Simulation summary

vdW-DF3-opt2 predicts that NbTeSe (P63mc) has a volume of 23.7 Å^3/atom.
r2SCAN meta-GGA predicts that Ir4Fe3 (I4/mmm) has a net magnetization of 0.00 μB per atom.
HSE06 hybrid DFT predicts that Ag2BeSnTe4 (I-42m) has a formation energy per atom of -0.26 eV per atom.
RPBE gives Mg4Ni (I4/m) (compare: mixture) a RPBE equilibrium volume of 19.70 Å^3/atom and a RPBE formation energy of -0.073 eV per atom.
HSE06 hybrid DFT predicts that Ba3Sc4O9 (R-3) has a net magnetization of 0.00 μB per atom.
linear response in r²SCAN predicts that Re2PrSi2 (Imma) has an electron-phonon coupling constant λ (r2SCAN) of 0.28.
r2SCAN meta-GGA predicts that Hf2CN (R-3m) has a formation energy per atom of -1.58 eV per atom.
r2SCAN meta-GGA gives Ta2Nb2AuC3 (P63/mmc) a net magnetization of 0.00 μB per atom.